Calculated properties

* C₁₀H₆S₂ [P1̄], at a pressure of 1.5 GPa: HSE06+D3 theoretical smallest direct gap 3.162 eV